We ran r2SCAN+rVV10 on the reaction P=O + H2 → P(H)-OH of one molecule with one P=O bond in borophosphosilicate glass (Si28B6P4O75, B:P:Si = 3:2:14) (P=O site (1.45 Å, chosen for a low product energy): attacked P bonded to 4 O, the O of the double bond to 1 P) (remark: this method missed its lab check on reaction energies; the glass is a bond-switching model) and found that its overall reaction energy from the free gas molecule and guest-free glass to the product (negative if downhill) is 0.29 eV. When the etch step (*Si)(*SiH)2Si• + IF5(g) → (*Si)(*SiH)2SiF + IF4(g) (the dangling bond taking F from IF5) on H-covered Si(110) with one adatom bound to each topmost Si (1.25 nm² surface cell) is calculated with RPBE//r2SCAN+rVV10 (remark: not checked against measurements; a state is metallic, and so sensitive to the k-mesh), the ΔE_rxn from isolated reactants to adsorbed products (before desorption) is -2.19 eV and the E_des of the gaseous product is 0.23 eV. When the elementary step CH3O* → HCHO* + H* at the Hf/N-terminated (100) surface of HfN is calculated with rev-vdW-DF2 (remark: not checked against measurements), the reaction energy for separately adsorbed reactants and products is 0.35 eV. When the reaction O-H* + (O)2TiCl2* → (O)3TiCl* + HCl (later ligand exchange; following O-H* + TiCl4 → O-TiCl3* + HCl and then O-H* + O-TiCl3* → (O)2TiCl2* + HCl; the grafted Ti is bonded to two O and one OH of the surface) on hydroxyl-terminated α-Al2O3(0001), 15.3 bridging OH per nm² (1.37 nm² surface cell) is calculated with HSE06-D3(BJ)//r2SCAN+rVV10 (remark: not checked against measurements), the reaction energy with products at infinite separation is 1.09 eV. When the reaction SiBr2N(CH3)2* → SiBrN(CH3)2* + Br* on Si-terminated HfSi(210) (axes b < c < a) is calculated with optB88-vdW//rev-vdW-DF2 (remark: not checked against measurements; a bond is so stretched that an adsorbate may be little more than its pieces), the reaction energy for separately adsorbed reactants and products is -0.77 eV. When the etch step (*O)2SiF2 + HF(g) + NH3(g) → (*O)SiF3 + *OH + NH3(g) (HF breaking the Si-O back bond, with NH3 as the proton's relay; once the site has reacted with 1 HF) on hydroxylated α-cristobalite SiO2(101) with 4.9 single silanols per nm² (1.63 nm² surface cell) is calculated with RPBE//r2SCAN+rVV10 (remark: not checked against measurements), the energy of reaction between the separated reactants and the separated products is -0.03 eV, the ΔE (separated reactants → separated products, best site) is -0.29 eV, the energy of reaction from the isolated reactants to the adsorbed products, without desorption is -0.42 eV and the energy to desorb the gaseous product is 0.39 eV. When the splitting of Al(CH2CHCH2)(C2H5)2* into Al(CH2CHCH2)(C2H5)* and C2H5* on the NiAl(100) surface with aluminum as the outermost layer is calculated with rev-vdW-DF2 (remark: this method puts whole depositions too far uphill), the reaction energy for separately adsorbed reactants and products is -0.71 eV. We ran RPBE//rev-vdW-DF2 on the I-transfer step from adsorbed CH2CH2I to the Pt(111) surface, CH2CH2I* → C2H4* + I* (remark: not checked against measurements) and found that its reaction energy for separately adsorbed reactants and products is -1.35 eV. When the ligand transfer F* + AlCl(CH3)2 → Cl* + AlF(CH3)2, which hands Cl to a top Ni atom (originally bonded to 5 F) on NiF2(110) (1.20 nm² surface cell) is calculated with r2SCAN+rVV10 (remark: not checked against measurements; the ligand ends on another atom), the E(separated products) − E(most strongly bound state found) is 2.33 eV. We ran optB88-vdW//rev-vdW-DF2 on the transformation of surface-bound Ta(CH3O)5(NH2) into surface-bound Ta(CH3OH)(CH3O)4(NH) on the nitrogen-terminated (10-11) face of epsilon-TaN (remark: this method puts whole depositions too far uphill) and found that its reaction energy for separately adsorbed reactants and products is 0.10 eV. We ran rev-vdW-DF2 on SiH2I2* → SiH2I* + I* on Cl-precovered, Si-terminated TaSi2(10-12) (9.2 Cl/nm²) (surface cell area 1.53 nm²) (remark: not checked against measurements; the surface itself rearranges; the layer rearranges into a lower form than its reference; it may split as it lands; the layer rearranges into a higher form than its reference, and a lower one may exist; the layer has a lower arrangement that the search missed; may include a further rebuilding of the surface; the layer is metastable) and found that its reaction energy for separately adsorbed reactants and products is 1.09 eV. When SiH3Cl* ⟶ SiH2Cl* + H* on a 7.6 nm⁻² Si-precovered, Si-terminated IrSi(011) surface (b < a < c) (surface cell area 1.57 nm²) is calculated with rev-vdW-DF2 (remark: not checked against measurements), the reaction energy for separately adsorbed reactants and products is -0.92 eV. We ran rev-vdW-DF2 on r2SCAN+rVV10 geometries on the reaction La-O + HBr → La-Br + H-O of one molecule with one La-O bond in amorphous LaAlO3 (at one 2.36 Å bond picked as typical, with the attacked La bonded to 8 O, and the leaving O to 4 La at angles of 106°, 106° and 112° to the bond) (remark: the same calculation in r2SCAN+rVV10 missed its lab check on reaction energies; a learned potential made the glass; other bonds change too; the search is unsure in glasses with a metal; the molecule falls apart with no barrier; the attacked bond doesn't fully break; includes a lasting rearrangement of the glass) and found that its overall reaction energy from the free gas molecule and guest-free glass to the product (negative if downhill) is 1.15 eV. We ran r2SCAN+rVV10//rev-vdW-DF2 on adsorbed HCOOH splitting into adsorbed HCO and OH on Ir(111) predosed with 1.9 (Cp) per nm² (surface cell area 1.61 nm²) (remark: not checked against measurements; the layer has a lower arrangement that the search missed) and found that its reaction energy for separately adsorbed reactants and products is -0.12 eV. We ran r2SCAN+rVV10 on the etch step (*Ge)2(*GeF)SiF → the surface without it + SiF2(g) (SiF2 leaving, with its neighbour's F) on Si0.5Ge0.5(100)(2×1) with one F per dimer atom (initial bond lengths at one Si site: Si–F 1.59 Å, Si–Ge 2.38, 2.39, 2.46 Å, cell area 1.22 nm²) (remark: this method missed its lab check on desorption; for the first to leave a perfect terrace; one random arrangement of the alloy) and found that its ΔE_rxn (to separated products) is 3.01 eV. We ran rev-vdW-DF2 on the reaction MoOI* → MoI* + O* on Mo/Si-terminated tetragonal MoSi2(110) (remark: this method puts whole depositions too far uphill) and found that its reaction energy for separately adsorbed reactants and products is 0.77 eV.